First-principles data

| formula | system | theory | remark | result |
|---|---|---|---|---|
| amorphous SiO2 with one OH group to six Si (modelled as Si36O75H6) | reaction Si-OH + H2 → Si-H + H2O of one molecule with one Si-OH bond, at one 1.6 Å bond picked for a low product, with the attacked Si bonded to 4 O, and the leaving O to 1 H and 1 Si at an angle of 118° to the bond | r2SCAN+rVV10 | the glass is a bond-switching model | computed HOMO–LUMO gap at Γ of the initial molecule-free cell 6.03 eV; computed zone-center band gap of the supercell with the intact molecule next to the reaction site 6.07 eV; computed Γ-point band gap of the product supercell 6.13 eV |
| hydrogenated amorphous silicon carbonitride (SiCN:H) with 39% H (modelled as Si36N22C28H54) | reaction Si-CH3 + HBr → Si-Br + CH4 of one molecule with one Si-CH3 bond, at one 1.87 Å bond picked for a low product, with the attacked Si bonded to 2 N and 2 C, and the leaving C to 3 H and 1 Si at angles of 110°, 111° and 113° to the bond | PBE0-D3(BJ) on r2SCAN+rVV10 geometries | the glass is a bond-switching model | computed HOMO–LUMO gap at Γ of the initial molecule-free cell 5.67 eV; computed zone-center band gap of the supercell with the intact molecule next to the reaction site 5.70 eV; computed gamma-point energy gap of the simulation cell at the TS geometry 5.68 eV; computed Γ-point band gap of the product supercell 5.68 eV |
| Si₄₀C₄₄H₆₀ model of a-SiC:H at 42 at% H | reaction Si-Si + NH3 → Si-NH2 + H-Si of one molecule with one Si-Si bond, at a representative 2.31 Å Si–Si bond, attacked Si coordinated by 1 H, 2 C and 1 Si, leaving Si by 2 C and 2 Si at 103°, 113° and 114° to the bond | PBE0-D3(BJ) on r2SCAN+rVV10 geometries | the glass is a bond-switching model | computed HOMO–LUMO gap at Γ of the initial molecule-free cell 4.35 eV; computed zone-center band gap of the supercell with the intact molecule next to the reaction site 4.32 eV; computed gamma-point energy gap of the simulation cell at the TS geometry 4.16 eV; computed Γ-point band gap of the product supercell 4.31 eV |
| amorphous organosilicate dielectric (SiCOH) with a CH₂ bridge fraction of 0.25 (model composition Si₃₂C₁₆O₄₈H₃₂) | reaction Si-O + HBr → Si-Br + H-O of one molecule with one Si-O bond, one site picked for a low-lying TS, d(Si–O) = 1.63 Å, ∠Si–O–Si = 130°, attacked Si bound to 3 O + 1 C, leaving O to 2 Si | PBE0-D3(BJ) on r2SCAN+rVV10 geometries | the glass is a bond-switching model; the attacked bond doesn't fully break | computed gamma-point energy gap of the simulation cell at the TS geometry 6.42 eV; computed Γ-point band gap of the product supercell 6.36 eV |
| hydrogenated amorphous silicon nitride (SiN:H) with 20% H (modelled as Si44N62H26) | reaction Si-N + H2 → Si-H + H-N of one molecule with one Si-N bond, at one 1.78 Å bond picked for a low product, with the attacked Si bonded to 4 N, and the leaving N to 3 Si at angles of 124° and 124° to the bond | PBE0-D3(BJ) on r2SCAN+rVV10 geometries | the glass is a bond-switching model | computed HOMO–LUMO gap at Γ of the initial molecule-free cell 5.71 eV; computed zone-center band gap of the supercell with the intact molecule next to the reaction site 5.71 eV; computed gamma-point energy gap of the simulation cell at the TS geometry 5.89 eV; computed Γ-point band gap of the product supercell 5.90 eV |
| amorphous Hf₂Si₂O₅N₂ network | reaction Hf-N + HF → Hf-F + H-N of one molecule with one Hf-N bond, site selected as typical, Hf–N distance 2.21 Å, first shell of 5 O and 1 N for the attacked Hf, 1 Si and 3 Hf for the leaving N, Hf–N–neighbor angles 99°, 104°, 120° | PBE0-D3(BJ) on r2SCAN+rVV10 geometries | a learned potential made the glass; the molecule splits at another bond first; the attacked bond doesn't fully break | computed Γ-point band gap of the product supercell 5.47 eV |
| low-density amorphous SiO₂ | reaction Si-O + HF → Si-F + H-O of one molecule with one Si-O bond, representative scissile bond of 1.62 Å, attacked Si center 4-fold coordinated by O, departing O 2-fold by Si with a bond angle of 129° | PBE0-D3(BJ) on r2SCAN+rVV10 geometries | the glass is a bond-switching model | computed HOMO–LUMO gap at Γ of the initial molecule-free cell 8.21 eV; computed zone-center band gap of the supercell with the intact molecule next to the reaction site 8.30 eV; computed gamma-point energy gap of the simulation cell at the TS geometry 8.16 eV; computed Γ-point band gap of the product supercell 8.19 eV |
| amorphous Zn₂SiO₄ network | reaction Zn-O + H2O → Zn-OH + H-O of one molecule with one Zn-O bond, single representative site, r(Zn–O) = 1.96 Å, 4 O on the attacked Zn, 1 Si + 2 Zn on the leaving O, angles to the bond 113°/121° | r2SCAN+rVV10 | a learned potential made the glass | computed HOMO–LUMO gap at Γ of the initial molecule-free cell 2.75 eV; computed zone-center band gap of the supercell with the intact molecule next to the reaction site 2.85 eV; computed gamma-point energy gap of the simulation cell at the TS geometry 2.86 eV; computed Γ-point band gap of the product supercell 2.75 eV |